First-principles data

Crystal  Space group  System  Method  Remark  Result
wurtzite Al0.67Sc0.33N with Zn on 6.25% of the cation sites and compensating vacancies on 2.08% of the N sites  -  stress-free, one quasi-random Al29Sc16Zn3N47 cell  PBEsol  not checked against measurements  a-axis lattice parameter 3.281 Å; c-axis length 4.988 Å
CaSi2  R-3m  Ca-rich by 0.2 at.%  RPBE + transition-state theory with r²SCAN vibrations  the same calculation in r2SCAN missed its lab check on diffusion in compounds; a lower path may exist  activation energy for net-transport (non-tracer) diffusion of whole formula units along the c axis at 300 °C 4.95 eV; common logarithm of the c-axis net-transport diffusivity (not the tracer value) of whole formula units in cm²/s at 100 °C -62.7; common logarithm of the c-axis net-transport diffusivity (not the tracer value) of whole formula units in cm²/s at 300 °C -40.2; common logarithm of the c-axis net-transport diffusivity (not the tracer value) of whole formula units in cm²/s at 400 °C -33.5
In-Ga-Zn oxide (amorphous, 10:1:1 metal atomic ratio)  -  O atom (neighbours In at 2.13 Å (which has 5 O), In at 2.14 Å (5 O), In at 2.16 Å (5 O), In at 2.22 Å (6 O)), no defects, quench no. 3, restructured to lower energy, spectral broadening 1 eV, energy calibration based on the experimental peak position of ZnO  LAK with a full core hole on r²SCAN geometries  such values missed their lab check; a learned potential made the glass  oxygen K-edge XAS onset (0.25 Mb cross-section threshold) 531.47 eV; O K-edge XAS centroid (528–548 eV) 538.70 eV; energy position of peak 1 of 4 in the O K-edge X-ray absorption near-edge structure 533.3 eV; O K-edge XAS peak position (peak 2 of 4) 536.0 eV; O K-edge photoabsorption peak location (no. 3 of 4) 540.2 eV; O K-edge NEXAFS peak position (4th of 4) 545.8 eV
α-cristobalite SiO2 (101) with silanol number α_OH = 4.9 nm⁻² (single silanols)  -  Si atom (in C4H12NO3Si; bonded to N and 2 C, and to O of the surface) of the adsorbed product of the step O-SiMe2(NMe2)* + O3 → O-SiMe2(NMeCH2-OOOH)* (earlier: SiMe2(NMe2)2 binds at O-H and loses NMe2 as HNMe2), surface coverage 0.61 nm⁻²  r²SCAN ΔSCF on r²SCAN+rVV10 geometries  not checked against measurements; the product may have lower forms  Si 2p3/2 core-level shift relative to Si bonded to 2 N and 2 C in gas-phase SiMe2(NMe2)2 1.20 eV; initial-state part of the Si 2p3/2 shift (relative to Si bonded to 2 N and 2 C in gaseous SiMe2(NMe2)2) 1.64 eV; final-state (screening) part of the Si 2p3/2 shift (relative to Si bonded to 2 N and 2 C in gaseous SiMe2(NMe2)2) -0.44 eV